DFT results

Q: What does r2SCAN on r2SCAN+rVV10 geometries give for a W atom (bonded to 6 F) of intact adsorbed WF6 on pristine W(110) (coverage 0.88 per nm²) (remark: at best metastable, as a reacted form is lower)?
A: The Bader charge of W (ground state) is 2.58 e, the Bader charge of W (with the core hole, counting its charge) is 2.21 e and the adsorbate's gain of Bader electrons with the core hole (which overstates the charge transfer) is 1.22.

Q: What does r²SCAN give for W diffusing interstitially in orthorhombic ZrSi$_{2}$ (#63) (axes c < a < b)?
A: The Bader charge of W (in the lowest state) is -0.70 e, the magnetic moment of W (in the lowest state) is 0 μB, the relaxation volume (in the lowest state) is 24.9 Å³, the shortest W-Si distance (in the lowest state) is 2.35 Å and the shortest W-Zr distance (in the lowest state) is 2.89 Å.

Q: What does r²SCAN give for a Mo–H defect pair (Mo$_{\mathrm{W}}$–H$_{\mathrm{i}}$) in tungstenite (WS$_{2}$) (#194) (2H polytype, at the measured lattice, charge +1)?
A: The Bader charge of W (one atom 0.9 Å from the defect's centre) is 1.44 e, the Bader charge of S (mean over 4 atoms 2.2 Å from the defect's centre) is -0.64 e, the Bader charge of S (mean over 4 atoms 3.2 Å from the defect's centre) is -0.64 e, the Bader charge of W (one atom 3.3 Å from the defect's centre) is 1.44 e, the Bader charge of W (one atom 4.0 Å from the defect's centre) is 1.44 e and the Bader charge of S (mean over 3 atoms 4.5 Å from the defect's centre) is -0.65 e.

Task: estimate the r²SCAN result for W substituting for Si in orthorhombic IrSi (#62).
Answer: Bader charge of W 1.36 e, magnetic moment of W 0 μB, relaxation volume 7.0 Å³, shortest W-Ir distance 2.44 Å and shortest W-Si distance 2.83 Å

Q: What does r²SCAN give for one extra W atom in porous carbon-doped silicon oxide (SiCOH) with two methyl groups for each three Si (charge 0, mean over cells) (remark: the glass is a bond-switching model; a saddle is unconfirmed; charge or spin leaves the guest in some cells; an electronic state is unsure)?
A: The Bader charge of W (at the transition state of migration) is 1.30 e, the net spin moment (at the transition state of migration) is 1.3 μB, the distance from W to its nearest atom (at the transition state of migration) is 1.68 Å and the strain energy of the glass (at the transition state of migration) is 11.53 eV.